Computed values

Crystal  Space group  System  Theory  Result  observed
CaYSbSe4  P2/m  -  r2SCAN+rVV10  rigidity modulus 29 GPa; Young modulus 72 GPa  -
Cr5SiB2  I4/mcm  no spin  DFT-r2SCAN  rigidity modulus 175 GPa; Young modulus 432 GPa  -
Tl2Hg3Te4 (thallium mercury telluride)  C2/c  -  HSE06 with spin-orbit coupling where it matters, averaged at 300 K, over all directions  direction-averaged hole mass from HSE06 0.41 m₀  -
Ti7VN8 (titanium vanadium nitride)  Fm-3m  -  DFT-r2SCAN  site magnetic moment (max.) 1.44 μB; Js 0.09 T; magnitude of the spin polarisation of the Fermi-level density of states 17 %; FM stabilisation energy against the most favourable competing order 72 meV per magnetic atom  -
GdCu6O8Cl  Fm-3m  ion: O, by: vacancy, directions: 3  r2SCAN+U (on a learned potential's structures, which DFT didn't relax again where its forces were small, with any size correction from that potential's own relaxations)  activation barrier for oxygen vacancy migration in three dimensions 1.94 eV  -
Ge3SiO8  P3221  -  r2SCAN0  computed Eg (direct) 7.28 eV; computed electronic band gap Eg with SOC included 7.25 eV; mass per unit volume 3.89 g cm⁻³; ΔE vs. competing phases 48 meV atom⁻¹  -
D022 TaAl3 (112) surface  -  -  PET-MAD  non-dissociative H2O adsorption energy for structures optimised and evaluated with a machine-learning interatomic potential -0.86 eV  -
Li2ZnSnS4 (lithium zinc tin sulfide)  I-4  -  DFT-r2SCAN  formation energy per atom -1.05 eV/atom  -
Ca2ZnSi2O7  P-421m  -  DFT-r2SCAN  r2SCAN electronic dielectric constant 2.88  -
Mg6SnO8 (magnesium tin oxide)  Fm-3m  -  DFT-r2SCAN  mass per unit volume 4.19 g cm⁻³; ΔE vs. competing phases 64 meV atom⁻¹; E_coh 5.11 eV/atom  -
BaB2O4  Pbcn  -  DFT-HSE06  computed band gap 6.46 eV  BaB2O4 (β, R3c): band gap 6.24 eV (single crystal, 298 K, indirect, optical absorption edge)
Zr8C4N3  R-3m  -  DFT-r2SCAN  area-weighted mean surface energy from the Wulff construction 1.74 J m-2; Wulff area ratio A_{hkl}/A_total for the dominant form 98 %; flatness of the Wulff construction 1.01; elongation of the Wulff polyhedron 1; particle sphericity from the Wulff construction 0.81; formation energy of a 5 nm nanoparticle -1.168 eV/atom  -